formula, symmetry, system, functional, remark, result
"AlN(0001), with NH2 on three in four of the top Al atoms and NH3 on the rest", -, "C atom (in C5HF6O2, which has no bond to the surface; bonded to 3 F and C; one of 2 alike) of reacted hexafluoroacetylacetone (enol) (split into C5HF6O2 (with no bond to the surface) and H (on N)), coverage 1.00 per nm²", HSE06 ΔSCF on r2SCAN+rVV10 geometries, "its lab check passed, but had no case like this; the slab has an unscreened polarization field; the slab's own field lowers the top's lines by roughly 0.55 eV against the substrate's; other products may be lower", "EB(C 1s) (adsorbate-free surface E_vac = 0, calibrated to one experimental line) 296.13 eV"
"Co-substituted Pbca HfO₂ (antipolar orthorhombic), Co/(all cations) = 6.25%, compensating O vacancy site fraction = 3.12%", -, "no applied stress, one SQS realization with cell contents Hf₃₀Co₂O₆₂", HSE06 on r2SCAN+rVV10 geometries, not checked against measurements, relative energy (polar Pca2_1 phase = 0) -10.3 meV per formula unit
clean (111) surface of copper, -, "reaction Ru(chd)(CO)3 → Ru(CO)3* + chd* (Ru(chd)(CO)3 = tricarbonyl(1,3-cyclohexadiene)ruthenium), 0.88 nm² supercell, gas pressure 10 Pa", transition-state theory on rev-vdW-DF2//r2SCAN+rVV10, "this method missed its lab check on sticking probabilities; a lower path may exist; a lower, reacted state exists; crowded by its periodic images; the product can fall back, so it assumes a further step that takes 1 s", "log₁₀ of the net reaction rate per surface site (s⁻¹) at 150 °C, side reactions ignored 0.5; log₁₀ of the net reaction rate per surface site (s⁻¹) at 250 °C, side reactions ignored -2.1; log₁₀ of the net reaction rate per surface site (s⁻¹) at 350 °C, side reactions ignored -3.8; log₁₀ of the net reaction rate per surface site (s⁻¹) at 450 °C, side reactions ignored -5.0"
two-atom system of uncharged V and Hf in free space, -, "lowest state found, head-on (180° c.m. scattering), c.m. energies", scalar-relativistic CCSD(T), "not checked against measurements; lacks spin-orbit coupling, which matters here", minimum approach distance at an energy of 30 eV 1.275 Å; minimum approach distance at an energy of 100 eV 1.042 Å
water attack on cluster-modeled SnO₂ (Sn(OH)₃-OSn(OH)₃) with Sn-O bond rupture in aqueous solution, -, "1 further explicit water, in pure water, hydrolysis", ωB97M-V/SMD//B3LYP-D4, "this method missed its lab check; the change with temperature is unreliable; the metal has fewer neighbors than in many solids, so may react far more easily than its film; the metal may hold too few waters; ωB97M-V's barriers on metals are below measured ones; forms with a further bridge, which can be much lower, were left out", maximum Gibbs energy rise from the reactants or any minimum to a later transition state at 80 °C 32.3 kJ mol⁻¹; lg(k/s⁻¹) per bond from Eyring theory in pure H2O at 80 °C 8.1; maximum Gibbs energy rise from the reactants or any minimum to a later transition state at 160 °C 33.1 kJ mol⁻¹; lg(k/s⁻¹) per bond from Eyring theory in pure H2O at 160 °C 9.0
perovskite SrTiO3 with 4 Ca for Sr in 8 formula units, -, "one quasi-random cell, (111) film at 0% biaxial strain, space group P1, pseudocubic axes a ≤ b ≤ c", PBEsol on r2SCAN+rVV10 geometries, not checked against measurements, ⟨Z*aa⟩ of Ti 6.87 e; average Born effective charge of Ti along the b axis 6.82 e; mean Ti Born charge Z* parallel to the c axis 5.96 e; ⟨Z*aa⟩ of O -3.13 e; average Born effective charge of O along the b axis -3.12 e; mean O Born charge Z* parallel to the c axis -2.84 e
gas-phase ion-pair formation e⁻ + Se(NH2)(OiPr) → Se(NH2)⁻ + OiPr⁺ (rearranged) + e⁻, -, -, B2GP-PLYP-D3(BJ)//ωB97X-D3(BJ), not checked against measurements, 0 K thermochemical threshold energy 6.60 eV
a-InGaZnO₄ cooled at a rate of 3 × 10¹² K/s, -, "O atom (bonded to 2 Ga and 1 Zn at 1.84 to 1.97 Å), quenched sample no. 4, free of defects", DFT (r2SCAN), such values missed their lab check; a learned potential made the glass, nuclear quadrupole coupling constant C_Q of ¹⁷O 5.47 MHz; asymmetry ηQ of the quadrupole coupling tensor 0.35
TaN, "P6̄2m, hexagonal", "fluorine trapped by the tantalum vacancy, energetically most favorable Ta site, F adjacent to 3 Ta and 6 N", RPBE on rescaled r2SCAN geometries, not checked against measurements, "Eb of interstitial F to the vacancy (no ZPE, Eb > 0 for attraction) 1.85 eV; F–vacancy binding energy (relative to interstitial F, positive for attraction, with r2SCAN ZPE correction) 1.86 eV"
zinc-blende Si₀.₅Ge₀.₅, -, "Re(Si), chemically ordered alloy, total spin moment of 1 μ_B in the 0 charge state and 0 μ_B in the -1 charge state", hybrid DFT (HSE06), "such barriers missed their lab check, and real ones can be far lower", "Eb,n (classical, CC diagram, q = 0 before capture) 1.64 eV; Marcus electron-capture barrier, q = 0 1.84 eV; hole capture barrier from Marcus theory (initial charge state -1) 0.81 eV"
H interstitial in amorphous In-Ga-O (In:Ga = 1:2), -, independent structural model 6 with 180 atoms, DD-PBE0, "a learned potential made the glass; the activation energy is too high, to judge by measurements", "long-range migration barrier from the lowest-energy site, charge state +1 1.25 eV"
Si, "Fd3̄m, cubic", "(111) cleavage through a layer of interstitial He, Γ_He = 1.95 nm⁻² (1 per 4 primitive 2D cells), cell charge q = 0, cleaved between atomic planes spaced by 2.36 Å", DFT (r2SCAN), -, unrelaxed separation energy at an opening displacement of 2.2 Å 2.877 J/m²; unrelaxed cleavage energy at full separation 3.006 J/m²
gas-phase reaction V(NtBu)(NMe2)3 → V(NtBu)(NMe2)2 + NMe2, -, -, a collision-limit estimate on ωB97M(2)//PBE0-D3(BJ), not checked against measurements; far from the other functionals, log10 of an upper bound on the high-pressure rate constant in s⁻¹ at 200 °C -14.9; log10 of an upper bound on the high-pressure rate constant in s⁻¹ at 300 °C -8.7; log10 of an upper bound on the high-pressure rate constant in s⁻¹ at 400 °C -4.4
the reaction acac* + N2H4* → Hacac* + NH2NH* on Ru(0001), -, "Hacac: acetylacetone (enol), acac: acetylacetonate", harmonic transition-state theory on optB88-vdW//rev-vdW-DF2, "the same calculation in rev-vdW-DF2 missed its lab check on barriers; close to its periodic image, so may depend on the cell's size; a lower minimum lies just before the saddle", "lg(kf/s⁻¹) at 200 °C, site-normalised, unit coverages 12.0; lg(kf/s⁻¹) at 300 °C, site-normalised, unit coverages 12.0; lg(kf/s⁻¹) at 400 °C, site-normalised, unit coverages 12.0"
gaseous Si(NiPr2)⁻, -, "triplet, anion of: (diisopropylamido)silicon", ωB97X-D3(BJ), a ground state's spin is unsure; more diffuse functions might bind the anion more, internuclear separation R(Si–N) 1.813 Å
Ir, Fm-3m, Co on Ir's site at the coherent twin boundary on (111), DFT (r2SCAN), not checked against measurements, "E_seg at the site nearest the fault plane, negative for binding -0.087 eV"